When the initial uptake of tricarbonyl(trimethylenemethane)ruthenium after the inhibitor (dimethylamino)trimethylsilane (100 Pa; a layer with a one-molecule gap in each cell wherever it stays) on disordered RuO2 layer on Ru(0001), with 3.8 OH per nm² (a model of ruthenium's native oxide) versus amorphous SiO2 with 4.1 OH per nm² (precursor at 10 Pa) is calculated with transition-state theory on r²SCAN+rVV10 (no better than guessing on published processes) (remark: this method missed its lab check on sticking probabilities; first steps on ideal surfaces, not a film's selectivity; one patch of a glass that a learned potential made; the limits are for a further step that takes 1 s or no time; the reference surface relaxed to a lower form; the slab has a lower form; this approach missed its lab check on selectivity; uptake on SiO2 is rough; uptake on oxidised Ru is rough), the lower limit of the base-10 logarithm of the rate of uptake on oxidised Ru relative to that on SiO2 at 250 °C is 6.6 and the log10 of the oxidized-Ru/SiO2 uptake rate ratio, upper limit, at 250 °C is 8.4.